Simulation summary

FeCaSi2O6 (C2/c, no. 15) by r2SCAN+U → C44 67.8 GPa, C55 44.9 GPa, C66 26.0 GPa, C15 18.1 GPa, C25 13.6 GPa, C35 27.6 GPa
Pt2Pd3Ni4 (C2/m, no. 12) by r2SCAN → C44 94.1 GPa, C55 71.1 GPa, C66 102 GPa, C15 37.2 GPa, C25 -4.8 GPa, C35 -24.3 GPa
C4H4N4O2Zn (P21/c, no. 14) by r2SCAN+rVV10 → C46 1.2 GPa
C12H6N4 (P-1) by r2SCAN+rVV10 → C24 3.9 GPa, C25 -1.8 GPa, C26 0.2 GPa, C34 13.3 GPa, C35 -22.6 GPa, C36 2.9 GPa
lithium vanadium pyrophosphate (P21, no. 4) by r2SCAN+U → C44 64.5 GPa, C55 40.1 GPa, C66 67.4 GPa, C15 -24.5 GPa, C25 -23.2 GPa, C35 -22.4 GPa
Mg3Zn4Al2 (C2/m) by r2SCAN → C44 27.6 GPa, C55 34.8 GPa, C66 30.0 GPa, C15 -9.7 GPa, C25 -8.4 GPa, C35 -9.8 GPa
V4Si4O13 (P-1, no. 2) by r2SCAN+U → C24 11.7 GPa, C25 2.2 GPa, C26 16.2 GPa, C34 -10.1 GPa, C35 -5.7 GPa, C36 0.2 GPa
LaGa2Sb (P4/mmm) by r2SCAN → C11 105 GPa, C12 48.3 GPa, C13 33.4 GPa, C33 96.4 GPa, C44 42.8 GPa, C66 41.4 GPa
Pt3Rh7 (C2/m, no. 12) by r2SCAN → C46 1.8 GPa
C14H12CuN6NiO2 (C2/c, no. 15) by r2SCAN+rVV10 → C46 21.8 GPa
tri-α-PbO2-type zinc tantalate by r2SCAN → C44 74.4 GPa, C55 100 GPa, C66 52.1 GPa
Sn3MgBa4O12 (Im-3m, no. 229) by r2SCAN → C11 229 GPa, C12 82.5 GPa, C44 64.9 GPa
Ga2NiSe4 (P1, no. 1) by r2SCAN → C11 57.2 GPa, C12 30.9 GPa, C13 36.5 GPa, C22 73.7 GPa, C23 22.6 GPa, C33 73.5 GPa
CsNaZnS2 (C2/c) by r2SCAN+rVV10 (remark: elastically unstable) → C11 41.9 GPa, C12 31.5 GPa, C13 22.5 GPa, C22 52.2 GPa, C23 20.1 GPa, C33 64.0 GPa
AgTbBaTe3 (Cmcm, no. 63) by r2SCAN+rVV10 → C44 9.8 GPa, C55 23.0 GPa, C66 32.9 GPa
Al4Ag4Sc3 (Immm, no. 71) by r2SCAN → C44 60.6 GPa, C55 53.4 GPa, C66 57.3 GPa